Neutral antisite Pd on the Ru sublattice in PdRuZr4 (P4/mmm) (24 atoms per supercell) was studied in r2SCAN+SOC, where its N(E) within ~0.4 eV of EF equals 0.744 states/eV per atom.
Mn incorporated on the Cr sublattice in CrHf2N3 (P-3m1) (1 of 8 replaced) was studied in OFR2, where its N(E) within ~0.4 eV of EF equals 0.280 states/eV per atom, its spin polarization P close to the Fermi level equals -26.93 %, its net spin magnetisation per cell equals 18.92 μ_B and its max. atomic spin moment ms equals 3.951 μ_B.
Within HSEsol, cubic Al3Zr is found to have a N(E) within ~0.4 eV of EF of 0.368 states/eV per atom.
Ga incorporated on the In sublattice (site 1 of 2) in In3Au13 (P-6m2) (1 of 6 replaced) was studied in MS-PBEl (remark: doubtful), where its N(E) within ~0.4 eV of EF equals 0.296 states/eV per atom.
GaPdNb6 (Pm-3) was studied in HSE06, where its N(E) within ~0.4 eV of EF equals 1.016 states/eV per atom.
Within HSE06, a neutral Sr monovacancy in Sn3GaZn4Sr2 (P-4m2) (30 atoms per supercell) is found to have a N(E) within ~0.4 eV of EF of 0.257 states/eV per atom.
Within r2SCAN, In incorporated on the Rh sublattice (site 1 of 2) in RhNb (Pmma) (1 of 12 replaced) is found to have a N(E) within ~0.4 eV of EF of 0.810 states/eV per atom.
A neutral Br monovacancy (site 2 of 3) in VNa3Br6 (C2) (30 atoms per supercell) was studied in PBEsol, where its N(E) within ~0.4 eV of EF equals 0.420 states/eV per atom, its spin polarization P close to the Fermi level equals 100 %, its net spin magnetisation per cell equals 7 μ_B and its max. atomic spin moment ms equals 2.134 μ_B.